When Mg4ZnHgAs4 in P3m1 is calculated with TASK, the calculated bandgap is 1.05 eV.

We ran DFT-r2SCAN on orthorhombic KTlCdSiS₄ in I222 and found that its calculated bandgap is 3.25 eV.